First-principles data

According to HSE06-D3(BJ)//r²SCAN+rVV10 with a ωB97M-V cluster correction, the etch step (*CH2)(*O)2SiF + HF(g) + NH3(g) → (*CH2)(*O)SiF2 + *OH + NH3(g) (HF breaking the Si-O back bond, with NH3 as the proton's relay; CH2 in place of one of the site's O neighbours) on α-cristobalite SiO2(101) with 4.9 single silanols per nm² (1.63 nm² cell) (remark: not checked against measurements; a better way to the gas may need less) has a desorption energy of the gas-phase product of 0.58 eV.